Calculated properties

amorphous phase of InGaZnO₄ (3 K/ps quench), O atom (bonded to 3 In and 1 Ga at 1.84 to 2.19 Å), no defects, quench #3 by r²SCAN with semicore states (remark: such values missed their lab check; a learned potential made the glass) → oxygen-17 quadrupolar coupling C_Q 1.91 MHz